Computed values

interface-adjacent O vacancy for o-Hf₀.₅Zr₀.₅O₂(100) on a-SiO₂, 5.7 Å into the orthorhombic Hf0.5Zr0.5O2 from interface 2, at a site bonded to 2 Hf + 1 Zr | r2SCAN meta-GGA (remark: one site in one model; the defect moves or rebonds away from this site; the same calculation in HSE06 missed its lab check) | transition level above valence band of orthorhombic Hf0.5Zr0.5O2 (+2/0): 3.82 eV